An O atom (bonded to 2 In and 2 Zn; 2.32 Å from the defect) at an O vacancy (charge +2; the missing O was bonded to 2 In, 1 Ga and 1 Zn; nearest metals Zn at 2.0 Å, In at 2.4 Å, Ga at 2.6 Å, In at 2.8 Å and Zn at 3.2 Å) in a-InGaZnO₄ (cooling rate 3 K/ps) was studied in LAK on r²SCAN geometries (remark: such values missed their lab check; a learned potential made the glass), where its ¹⁷O quadrupole coupling constant (C_Q) equals -3.57 MHz.